{"compound": "Cu1.75P0.25O", "space_group": "#224", "system": "random substitutional alloy", "method": "HSE06", "remark": "The cell didn't keep the structure that is given, since its atoms moved up to 1.4 Å from their sites, so its values are those of a distorted form", "calculated Eg [eV]": 0.3}